Computed values

According to r²SCAN+rVV10, tantalum dioxybromide (TaO₂Br) (Cmcm, orthorhombic) has a mean free path above which phonons carry half of the heat at 300 K (Boltzmann transport, r²SCAN) of 23.1 nm, a lattice contribution to the thermal conductivity at 300 K (directional average, single isotope per element, r2SCAN + BTE) of 7.98 W/(m·K), a 4-phonon to total scattering rate ratio for heat-carrying modes (phonon BTE, r2SCAN, 300 K) of 10 % and a lattice thermal conductivity along the most conductive direction at 300 K (dispersion-corrected r2SCAN) of 11.6 W/(m·K). At the Boltzmann equation in PET-MAD, on a structure that the potential relaxed and DFT didn't level, Rb₂BaCdSb₂ (Pmc2₁, orthorhombic) (temperature: 300) shows an off-diagonal fraction κ_OD/κ_L at 300 K (phonon Boltzmann transport, MLFF) of 32 %, a τ_4ph⁻¹/τ_tot⁻¹ for heat-carrying phonons at T = 300 K (machine-learned potential, Boltzmann equation) of 12 % and a κ-weighted median phonon MFP (MLIP, BTE, 300 K) of 6.6 nm. At the r2SCAN meta-GGA level, NaHoTi₂O₆ (Pm, monoclinic) shows a highest piezoelectric coupling k² for thickness-longitudinal vibration of 32.6 %, a maximum longitudinal piezoelectric coefficient d_33 of 48.5 pC/N, a maximum longitudinal piezoelectric stress coefficient of 7.76 C m⁻², a largest thin-film transverse piezoelectric coefficient e31,f of 4.63 C m⁻², a maximum longitudinal piezoelectric voltage coefficient of 50.6 mV m/N and a (e31,f²/ε)_max of 25.0 GPa. According to PBEsol, harmonic, Sr₂AlSbO₆ (R3̄, rhombohedral) (element: Sb) has a lowest zone-centre optic phonon wavenumber calculated with PBEsol (negative when imaginary) of 34 1/cm, a PBEsol maximum zone-center phonon frequency without the nonanalytic term of 785 1/cm, a minimum phonon wavenumber over wave vectors that double the unit cell (DFT-PBEsol, negative when imaginary) of 71 1/cm, a PBEsol frequency of the most unstable phonon mode (negative, or 0 if no mode is unstable) of 0 1/cm, an ω_max (PBEsol phonons) of 787 1/cm and a PBEsol mean phonon frequency ⟨ω⟩ of 336 1/cm. According to r2SCAN meta-GGA, MgNbB₄ (Immm, orthorhombic) has a minimum over directions of the r2SCAN phonon-limited resistivity ρ at 300 K of 7.49 μΩ cm, a ratio of the largest to the smallest principal resistivity calculated with r2SCAN of 2.19, an electrical resistivity due to phonon scattering at 77 K, calculated with Ziman's formula and the r2SCAN functional of 0.61 μΩ cm, a relative temperature coefficient of the electron-phonon resistivity, d(ln ρ)/dT, at 300 K of 0.494 % per K, a Drude relaxation time at 300 K (r2SCAN) of 17.4 fs and a r2SCAN plasma frequency of 5.28 eV. At the r2SCAN meta-GGA level, TmAu2 (I4/mmm) shows a density ρ of 15.56 g/cm³ and a Fermi-level density of states of 0.31 per eV per atom. At the r2SCAN meta-GGA level, theta-CuGa₂ (P4/mmm, tetragonal) shows a magnetic moment per atom of 0.00 Bohr magnetons per atom. According to r2SCAN meta-GGA, calcium tantalum oxynitride (CaTaO₂N) (Pmc2₁, orthorhombic) has a magnetic moment per atom of 0.00 Bohr magnetons per atom. According to r2SCAN meta-GGA, NaLaCu₂As₂ (Pnnm, orthorhombic) has a density ρ of 5.84 g/cm³, an energy relative to the most stable decomposition products of 8 meV atom⁻¹, an E_coh per atom of 3.88 eV per atom and a Fermi-level density of states of 0.05 per eV per atom. At the r2SCAN meta-GGA level, Ba₂CaTi₃O₉ (Cmm2, orthorhombic) shows a heat of formation of -3.39 eV per atom. At the DFT (PBEsol) level, HfVGaC (P6̄m2, hexagonal) shows a ρ(300 K) for 8 nm × 8 nm wire of 64.3 μΩ cm. According to HSE06 hybrid DFT, TlAgSe (Pnma, orthorhombic) has a calculated band gap of 1.06 eV.